First-principles data

At the rev-vdW-DF2//r²SCAN+rVV10 level, the reaction Hf(acac)* + 3 F* → Hf vacancy + HfF3(acac)(g) at a top Hf atom (originally bonded to already come out onto the surface, 6.3 Å from its site, and has 6 F) on F-terminated m-HfO2(-111) (18.3 F nm⁻²) (in a rebuilt form of the surface, 1.31 nm² cell) (remark: not checked against measurements; the surface has many rebuilt forms, and lower ones may exist; the surface is metastable, as it has a lower form) shows a desorption energy of the volatile etch product of 2.82 eV. According to LAK on r²SCAN geometries, a Ga atom (bonded to 4 O; 3.27 Å from the defect) at interstitial H (charge +1; as a hydroxyl; nearest metals Ga at 2.4 Å, Zn at 2.4 Å, In at 3.1 Å, Ga at 3.3 Å and Ga at 3.3 Å) in low-density a-InGaZnO4 model with ρ = 5.24 g·cm⁻³ (remark: such values missed their lab check; a learned potential made the glass) has a NQCC C_Q for Ga-71 of -18.5 MHz. According to r2SCAN, cubic molybdenum (Mo) (space group Im-3m, no. 229) (in shear on (110) along [1-11], other stresses relaxed) (remark: this method missed its lab check) has an ideal shear strength (first maximum of the true stress) of 16.4 GPa and a theoretical shear strength normalised by the shear modulus of 0.122. According to r²SCAN on r²SCAN+rVV10 geometries, an O atom (in C4H10AlO4; bonded to 2 O) of the adsorbed product of the step O-AlMe(OiPr)* + O3 → O-Al(OiPr)(OOOMe)* (earlier: AlMe2(OiPr) monomer binds at O-H and loses Me as CH4) on α-cristobalite SiO2(101) with 4.9 Q³ silanols/nm² (coverage 0.61 per nm²) (remark: the product may have lower forms; less sure, as electrons probably drifted into a level that the hole pulls down) has a Bader charge on O in the core-hole state, including the charge of the hole of 0.02 e and an extra electrons in the adsorbate's Bader volumes with the core hole relative to the ground state (overestimate of charge transfer) of 0.10. According to r²SCAN on HSE06 geometries, B on Si's site next to a vacancy of Si in zinc-blende SiGe (space group F-43m) (an ordered alloy, charge 0, spin 1/2, about Cs symmetry, nucleus: Si with 4 Ge at 2.40 to 2.41 Å, 6.11 Å from the atom with the most spin, mean of 2 alike) has a N↑ − N↓ in the atom's Voronoi cell of 0.019 electrons. According to r²SCAN+rVV10//rev-vdW-DF2, the reaction Ni(cyclo[CCHCHCHCH])(NO)* → Ni(NO)* + cyclo[CCHCHCHCH]* on Ni-terminated δ-Ni2Si(100) (axes b < a < c) (remark: the same calculation in rev-vdW-DF2 missed its lab check) has an activation energy from the adsorbed reactant of 0.57 eV. At the ωB97M-V/SMD//B3LYP-D4 level, AlN etching by aqueous HF2⁻ plus NH4⁺ (cluster Al(OH)2(H2O)-NHAl(OH)2(H2O), Al-N bond broken) (3 further explicit waters, etchant at 1 mol/L, its parts already together, a path on which the metal first binds the new group) (remark: this method missed its lab check; the metal has fewer neighbors than in many solids, so may react far more easily than its film; the metal may hold too few waters; ωB97M-V's barriers on metals are below measured ones; forms with a further bridge, which can be much lower, were left out) shows a gas-phase electronic energy term in the Gibbs free energy barrier ΔG‡ at 25 °C of 55.2 kJ mol⁻¹, a solvation part of ΔG_act (continuum model, T = 25 °C) of -2.7 kJ mol⁻¹, a contribution of the zero-point energy change to the free energy of activation at 25 °C of -9.0 kJ mol⁻¹, a thermal enthalpy term in the activation free energy at 25 °C of 1.1 kJ mol⁻¹ and a −TΔS contribution to ΔG‡ at 25 °C of -2.9 kJ mol⁻¹. At the transition-state theory on ωB97M-V//r²SCAN+rVV10 level, the reaction O-H* + HfCpCl3 → O-HfCl3* + CpH (HfCpCl3 = trichloro(cyclopentadienyl)hafnium) on β-Si3N4(0001) surface with OH and NH densities of 6.0 and 6.0 nm⁻², respectively (1.50 nm² cell, gas at 10 Pa) (remark: r2SCAN+rVV10 missed its lab check on sticking probabilities; includes a surface proton's move; the slab has a lower form; with estimated vibrations) shows a log10(r_net / s⁻¹) per site at 150 °C, competing reactions neglected of -9.4, a log10(r_net / s⁻¹) per site at 250 °C, competing reactions neglected of -7.7, a log10(r_net / s⁻¹) per site at 350 °C, competing reactions neglected of -6.8 and a log10(r_net / s⁻¹) per site at 450 °C, competing reactions neglected of -6.0.